First-principles data

- amorphous In-Ga-O with In:Ga = 1:5, O atom (bonded to 1 In and 2 Ga; 3.39 Å from the defect) at interstitial H (charge -1; as a hydroxyl; nearest metals Ga at 2.4 Å, Ga at 2.6 Å, Ga at 2.7 Å, Ga at 2.7 Å and Ga at 2.8 Å): HSE06 on r²SCAN geometries (remark: such values missed their lab check; a learned potential made the glass; metals trap two of the electrons, and in HSE06 such forms are almost never as stable as charge +1) oxygen-17 quadrupolar coupling C_Q 4.27 MHz
- WC (P-6m2), WC-type structure, under a constant hydrostatic pressure of 8 GPa, in shear on (0001) along [1-100], other stresses relaxed, stress and strain counted from the hydrostatic state: RPBE shear force per unit deformed area at 15.7% shear strain 35.8 GPa, shear force per unit deformed area at 17.5% shear strain 35.0 GPa, shear force per unit deformed area at 21% shear strain 31.6 GPa